Ba2CaWO6 (C2/m, monoclinic), +1% axial strain in the [001] direction; PET-OMat-S (machine-learned potential); energy relative to the unstrained structure: 0.675 meV atom⁻¹; σ (uniaxial, tension positive): 1.429 GPa
In2Te (P-3m1, trigonal); WC+SOC; density of states within about 0.2 eV of the Fermi energy: 0.330 states/eV per atom; Fermi velocity averaged over the Fermi surface: 7.820 10⁵ m/s
AlAsS3Se (P1, triclinic); r2SCAN+D3(BJ) (remark: doubtful: it includes the strain energy of another functional's geometry); heat of formation: -0.5 eV/atom
rutile SnO2 (P4_2/mnm, tetragonal), (100) plane strained biaxially by -0.75%; DFT-r2SCAN; calculated electronic band gap: 1.8 eV [experiment: unstrained SnO2 (tetragonal, P42/mnm): band gap = 3.6 eV]
TlSe-type KInS2; DFT-HSE06 (remark: doubtful: it includes the strain energy of another functional's geometry); heat of formation: -1.0 eV/atom
PbCd2S3 (Imm2), +4.5% uniaxial strain along [001]; DFT-r2SCAN (remark: without LO-TO splitting); maximum zone-center phonon frequency (no LO-TO splitting): 285 cm⁻¹
ordered Sr1.75Ca0.25As (R3m, rhombohedral); DFT-r2SCAN; lowest zone-centre optic mode frequency (negative when imaginary): 51.21 cm⁻¹
MoAl3 (Fmmm, orthorhombic); BLYP; density of states within about 0.4 eV of the Fermi energy: 0.722 states/eV per atom